Computed values

BaSn3O4 in P-62c, temperature: 300 by PET-MAD, anharmonic (SCPH), on a structure that the potential relaxed and DFT didn't → σ^A (300 K, SCPH, MLIP, no zero-point motion) 0.22